Q: What does PBEsol give for the (001) facet of strontium zirconium oxide SrZrO₃ in Pnma (11.5 Å thick film)?
A: The CBM depth below vacuum is 2.04 eV.

Q: What does PBEsol give for a (112̄0)-oriented film of ordered Cd₀.₅Zn₀.₅S (thickness: approx. 8 Å, indexing: ordered cell, substitution: Se for outermost S)?
A: The CBM depth below vacuum is 3.91 eV.

Task: estimate the PBE result for the (11-20) surface of GaAlAs2 in P3m1 (4.0 Å film).
Answer: CBM depth below vacuum 3.77 eV

Task: estimate the PBEsol result for the (100) facet of theta-Al₂O₃ (5.7 Å thick film).
Answer: CBM depth below vacuum 2.75 eV
When Al2O3 (phase not stated) is measured, the electron affinity is 1 eV.

Task: estimate the PBE result for a 2D form of hafnium tin sulfide HfSnS₄ in C2/m (2L).
Answer: CBM depth below vacuum 6.30 eV

Task: estimate the PBE result for the (0001) facet of β-Si₃N₄ (7.3 Å thick film).
Answer: CBM depth below vacuum 3.80 eV
When Si3N4 (amorphous) is measured, the electron affinity is 2 eV.

Task: estimate the PBE result for the (110) surface of zinc-blende AlAs in F-43m (16.2 Å film).
Answer: CBM depth below vacuum 4.29 eV
When AlAs (zincblende, F-43m) is measured, the electron affinity is 3.5 eV (298 K).

Task: estimate the PBE result for the (110) facet of ZrGeTe₄ in Cmc2₁ (7.7 Å thick film).
Answer: CBM depth below vacuum 4.29 eV